DFT results

Task: estimate the PBEsol result for monoclinic Sc5ZrN6 (C2/m).
Answer: theoretical band-gap energy 0.00 eV